Calculated properties

At the HSE06 level, a defect pair of a Li interstitial and a Hf vacancy defect in monoclinic HfO2 (remark: the host may rearrange around v_Hf–Li_i(+1)) shows a (+/-) charge transition level above the VBM of 1.49 eV and a (+/-) charge transition level below the CBM of 4.19 eV.
According to r²SCAN+rVV10, a random alloy of AlSb0.891P0.109 (F-43m) has an average Al–Sb bond length of 2.66 Å and an average Al–P bond length of 2.43 Å.
At the r²SCAN with HSE06 band edges level, a Sb antisite on the Ag site in α-AgSbS2 (C2/c) (on the 4e position, fractional coordinates 0, 0.49, 0.25) shows a number of unpaired electrons per defect of charge +2 of 0.00, a number of unpaired electrons per defect of charge 0 of 0.00, a number of unpaired electrons per defect of charge -1 of 1 and a number of unpaired electrons per defect of charge -2 of 0.00.
At the r2SCAN level, the (010) surface of La2Ni3 (Cmce) (ending in La over Ni) shows a γ_surf of 0.8 J m-2.
At the r2SCAN level, a Sc6GeTe3Se2(010) slab (C2/m) (terminated by Sc2TeSe over Sc2GeTe) shows a γ_surf of 0.8 J m-2.
At the HSE06 level, a Li dopant on a Ca site in CaZn3O4 (Cm) shows a (+/0) charge transition level above the VBM of 0.82 eV, a (+/0) charge transition level below the CBM of 2.20 eV, a (0/-) charge transition level above the VBM of 0.90 eV and a (0/-) charge transition level below the CBM of 2.13 eV.
At the r2SCAN level, a neutral Ca vacancy defect in CaYRhPd (F-43m) (Ca-rich) (remark: ends as Pd on Ca's site beside a vacancy of Pd) shows a defect formation energy without geometry optimisation of 2.98 eV and a change in net magnetic moment of 0.0 μB.
At the r²SCAN+U level, a SrNi2(PO4)2·2H2O(001) slab (C2/m) (terminated by half a plane of Ni over OH, from the bulk band edges) shows an IP of 7.0 eV.
According to r²SCAN+rVV10 with HSE06 band edges, C vacancy in C20H14O2 (P-1) (site 2i at 0.25 0.27 0.47) has a number of unpaired electrons per defect of charge +1 of 1 and a number of unpaired electrons per defect of charge 0 of 0.00.
According to r²SCAN+rVV10 with HSE06 band edges, a Fe dopant on a Mg site in ordered Mg0.2Cd0.8Te (I-4m2) has a number of unpaired electrons per defect of charge +1 of 5, a number of unpaired electrons per defect of charge 0 of 4 and a number of unpaired electrons per defect of charge -1 of 3.
According to r2SCAN, the (111) surface of ZrSi2 (Fddd) (ending in Si over Si and Zr) has an outward relaxation of surface Si atoms relative to the slab center of -0.57 Å.
At the r2SCAN level, a BaPtP(111) slab (P213) (terminated by Ba over Pt) shows an electron work function of 2.8 eV.